We ran PBEsol+DMFT on Mg3HfTiMnN6 [C2] and found that its largest lasting magnetic moment of any d shell in the paramagnetic regime is 3.013 Bohr magnetons and its largest unscreened (instantaneous) d-shell local moment is 3.253 Bohr magnetons.